When φ-AgIn2 is calculated with RPBE + Boltzmann transport (remark: the same calculation in r2SCAN missed its lab check), the electron mean free path at 295 K, as ρλ over the phonon-limited resistivity (along a) is 6.57 nm, the electron mean free path at 295 K, as ρλ over the phonon-limited resistivity (along c) is 6.14 nm, the current-weighted electron mean free path at 295 K (along a) is 7.15 nm and the current-weighted electron mean free path at 295 K (along c) is 6.95 nm.
We ran r²SCAN + Boltzmann transport on Li2RhGa (#216) (remark: this method missed its lab check) and found that its electron mean free path at 295 K, as ρλ over the phonon-limited resistivity is 11.7 nm and its current-weighted electron mean free path at 295 K is 12.2 nm.
We ran PBEsol + Boltzmann transport on L12 LaSn3 (Pm-3m) (remark: the same calculation in r2SCAN missed its lab check; the lattice has imaginary phonons at 295 K in one or more functionals) and found that its electron mean free path at 295 K, as ρλ over the phonon-limited resistivity is 4.84 nm and its current-weighted electron mean free path at 295 K is 5.43 nm.
We ran PBEsol + Boltzmann transport on δ-AuSn (remark: the same calculation in r2SCAN missed its lab check) and found that its electron mean free path at 295 K, as ρλ over the phonon-limited resistivity (along a) is 10.8 nm, its electron mean free path at 295 K, as ρλ over the phonon-limited resistivity (along c) is 9.09 nm, its current-weighted electron mean free path at 295 K (along a) is 10.9 nm and its current-weighted electron mean free path at 295 K (along c) is 10.5 nm.